Compound  Space group  Case  Method  Remark  Result
M-NbYO₄  -  Cl replacing O (Cl_O), 8f site at (0.16, 0.29, 0.66)  r2SCAN with HSE06 band edges  further charges may be stable  unpaired electrons (charge +1) 0.00; unpaired electrons (charge 0) 1; unpaired electrons (charge -1) 0.00
orthorhombic BeSiAsP  I2₁2₁2₁  As vacancy defect (Vac_As)  r2SCAN with HSE06 band edges  -  unpaired electrons (charge +1) 0.00; unpaired electrons (charge 0) 1; unpaired electrons (charge -1) 0.00
monoclinic MoSr₃O₆  P2₁/c  antisite Mo on the Sr sublattice (Mo_Sr), crystallographic site 2a located at 0, 0, 0  r2SCAN with HSE06 band edges  further charges may be stable  unpaired electrons (charge +5) 1; unpaired electrons (charge +4) 0.00; unpaired electrons (charge +3) 1
delafossite RhAgO₂  -  Cd replacing Ag (Cd_Ag)  r2SCAN with HSE06 band edges  further charges may be stable  unpaired electrons (charge +1) 0.00; unpaired electrons (charge 0) 1
rhombohedral TaBa₃NaO₆  R3̄c  antisite Ta on the Na sublattice (Ta_Na)  r2SCAN with HSE06 band edges  further charges may be stable  unpaired electrons (charge +4) 0.00; unpaired electrons (charge +3) 1; unpaired electrons (charge +2) 2; unpaired electrons (charge 0) 2
CoSbS3  Pnma  F on S's site, site 4c at 0.28 0.25 0.21  r2SCAN with HSE06 band edges  -  unpaired electrons (charge +1) 0.00; unpaired electrons (charge 0) 1; unpaired electrons (charge -1) 0.00
monoclinic Tc₃Se₄I  P2₁/c  Tc vacancy defect (Vac_Tc), 4e site (0.04, 0.06, 0.66)  r2SCAN+rVV10 with HSE06 band edges  further charges may be stable  unpaired electrons (charge +1) 0.00; unpaired electrons (charge 0) 1
monoclinic KPO₃  P2₁/c  Li in an interstitial position (Liᵢ)  r2SCAN with HSE06 band edges  further charges may be stable  unpaired electrons (charge +1) 0.00; unpaired electrons (charge 0) 1